DFT results

When gaseous Ru(C6H6)(cod) (name: (benzene)(1,5-cyclooctadiene)ruthenium) is calculated with ωB97M-V//ωB97X-D3(BJ) (remark: not checked against measurements), the vertical IE is 6.72 eV and the adiabatic ionization potential is 6.06 eV.
We ran PBE0-D3(BJ)//ωB97X-D3(BJ) on gaseous MoO (name: molybdenum monoxide) (remark: not checked against measurements) and found that its vertical IE is 7.73 eV and its electron affinity at the fixed neutral geometry is 0.91 eV.
When gaseous Bi(NMe2)2 (name: bis(dimethylamido)bismuth) is calculated with B2GP-PLYP-D3(BJ)//ωB97X-D3(BJ) (remark: not checked against measurements), the vertical IE is 6.33 eV, the adiabatic ionization potential is 5.99 eV, the electron affinity at the fixed neutral geometry is 0.83 eV, the adiabatic electron affinity Eea is 1.25 eV and the anion vertical electron detachment energy (VEDE) is 1.42 eV.
We ran ωB97M-V//ωB97X-D3(BJ) on gaseous IrCp(CO)(SMe2) (name: carbonyl(cyclopentadienyl)(dimethyl sulfide)iridium) (remark: not checked against measurements) and found that its vertical IE is 6.57 eV and its adiabatic ionization potential is 6.27 eV.
We ran PBE0-D3(BJ)//ωB97X-D3(BJ) on gaseous GeCl2(NMe3) (name: dichloro(trimethylamine)germanium) (remark: not checked against measurements) and found that its vertical IE is 8.67 eV, its adiabatic ionization potential is 8.09 eV, its AEA (anion consists of loosely bound fragments) is 0.54 eV and its vertical detachment energy (VDE) of the anion as a loosely bound fragment complex is 1.83 eV.
We ran ωB97M-V//ωB97X-D3(BJ) on gaseous TaF (name: tantalum monofluoride) (remark: not checked against measurements; includes a large, rough spin-orbit shift) and found that its vertical IE is 7.79 eV, its adiabatic ionization potential is 7.74 eV, its electron affinity at the fixed neutral geometry is 0.47 eV, its adiabatic electron affinity Eea is 0.55 eV and its anion vertical electron detachment energy (VEDE) is 0.65 eV.
We ran r²SCAN-D4//ωB97X-D3(BJ) on gaseous Pt(PMe3) (name: (trimethylphosphine)platinum) (remark: not checked against measurements) and found that its vertical IE is 7.21 eV and its adiabatic ionization potential is 7.02 eV.
We ran PBE0-D3(BJ)//ωB97X-D3(BJ) on gaseous LiF (name: lithium fluoride) (remark: not checked against measurements) and found that its vertical IE is 11.45 eV, its adiabatic ionization potential is 10.90 eV, its electron affinity at the fixed neutral geometry is 0.44 eV and its anion vertical electron detachment energy (VEDE) is 0.49 eV.
When gaseous borazine is calculated with r²SCAN-D4//ωB97X-D3(BJ) (remark: this method's mean absolute error is over its lab check's limit), the vertical IE is 10.03 eV.
We ran B2GP-PLYP-D3(BJ)//ωB97X-D3(BJ) on gaseous InF(OH)2 (name: fluorodihydroxoindium) (remark: not checked against measurements) and found that its vertical IE is 11.72 eV, its adiabatic ionization potential is 10.71 eV, its electron affinity at the fixed neutral geometry is 0.73 eV, its adiabatic electron affinity Eea is 1.64 eV and its anion vertical electron detachment energy (VEDE) is 2.82 eV.
We ran B2GP-PLYP-D3(BJ)//ωB97X-D3(BJ) on gaseous Ni(EtCp)H (name: (ethylcyclopentadienyl)hydridonickel) (remark: not checked against measurements) and found that its vertical IE is 8.28 eV and its anion vertical electron detachment energy (VEDE) is 2.15 eV.
When gaseous BaO (name: barium monoxide) is calculated with B2GP-PLYP-D3(BJ)//ωB97X-D3(BJ) (remark: not checked against measurements), the vertical IE is 6.94 eV, the adiabatic ionization potential is 6.70 eV, the electron affinity at the fixed neutral geometry is 0.33 eV, the adiabatic electron affinity Eea is 0.40 eV and the anion vertical electron detachment energy (VEDE) is 0.37 eV.
We ran B2GP-PLYP-D3(BJ)//ωB97X-D3(BJ) on gaseous RhCl3 (name: rhodium trichloride) (remark: not checked against measurements; a ground state's spin is unsure; spin-contaminated; an electronic state is unsure) and found that its vertical IE is 10.32 eV.
When gaseous SbF (name: antimony monofluoride) is calculated with PBE0-D3(BJ)//ωB97X-D3(BJ) (remark: not checked against measurements), the vertical IE is 8.73 eV, the adiabatic ionization potential is 8.67 eV, the electron affinity at the fixed neutral geometry is 1.19 eV, the adiabatic electron affinity Eea is 1.27 eV and the anion vertical electron detachment energy (VEDE) is 1.33 eV.
When gaseous B(PH3) (name: (phosphine)boron) is calculated with PBE0-D3(BJ)//ωB97X-D3(BJ) (remark: not checked against measurements; a ground state's spin is unsure), the vertical IE is 7.26 eV, the adiabatic ionization potential is 7.01 eV, the electron affinity at the fixed neutral geometry is 0.51 eV and the adiabatic electron affinity Eea is 0.87 eV.
When gaseous Ti(NMe2)(OH) (name: (dimethylamido)(hydroxo)titanium) is calculated with ωB97M-V//ωB97X-D3(BJ) (remark: not checked against measurements), the vertical IE is 6.27 eV, the adiabatic ionization potential is 6.12 eV, the electron affinity at the fixed neutral geometry is 0.30 eV, the adiabatic electron affinity Eea is 0.43 eV and the anion vertical electron detachment energy (VEDE) is 0.45 eV.